Q: What does rev-vdW-DF2 give for AlH(N(CH₃)₃) adsorbed at the Al-terminated (100) face of NiAl?
A: The shortest bond between an Al atom of the adsorbate and an Al atom of the surface is 2.62 angstrom, the shortest H–Al bond length between adsorbate and surface is 1.72 angstrom, the d(Al–N) in the adsorbate is 2.07 angstrom, the d(C–N) in the adsorbate is 1.48 angstrom and the d(Al–H) in the adsorbate is 1.79 angstrom.